formula, space group, case, method, result
Be2AlGaSi2N6, P1, -, DFT (r2SCAN), average volume per atom 9.2 Å3/atom
WIr5Al4, P4/mmm, "(110) surface, 6.2 Å film", hybrid DFT (HSE06), electronic DOS in a window of about ±0.2 eV centered on the Fermi energy 0.432 states/eV per atom
Al2 Ba1 Sr1, Cmcm, -, WC, electronic DOS in a window of about ±0.2 eV centered on the Fermi energy 0.669 states/eV per atom
La2SnI2, P-3m1, "sheet, 1 layer", rVV10, heat of formation -1.35 eV atom⁻¹
Au1 La1 Y1 Zn1, P4mm, -, r²SCAN+SOC, heat of formation -0.64 eV atom⁻¹
Ga5 P4 Sb1, I-4, "(100)-oriented surface, 4.4 Å film", DFT-PBEsol, E_surf 1.14 J/m^2
C9 Ge5 Si2, Pm, "Li_Si center (next to 1 C), 12.5% Li", hybrid DFT (HSE06), electronic DOS in a window of about ±0.4 eV centered on the Fermi energy 0.110 states/eV per atom
Au1 Ga4 Pd3 Sr2, P-4m2, "Vac_Ga^{0} center (site 3 of 3), 30-atom cell", DFT (r2SCAN), mean outward relaxation of the nearest neighbours around the defect -0.050 Å; maximum displacement of a host atom from its unrelaxed position 0.473 Å
Ta6 V7, R-3m, "(10-11)-oriented surface, 8.5 Å film", hybrid DFT (HSE06), electronic DOS in a window of about ±0.2 eV centered on the Fermi energy 0.723 states/eV per atom
Cu2ZnSnSe4, I-42m, "Pd substituting for Cu, 1 in 8", r²SCAN+rVV10, energy of substitution 0.80 eV
As2 Ge2 Mg2 P1 Sb1, C2, -, MS2, average volume per atom 25.4 Å3/atom
O6 Ta1 Ti2, P4_2/mnm, "(001)-oriented surface, 4.5 Å film", HSEsol, net magnetic moment μ 0.11 μB per atom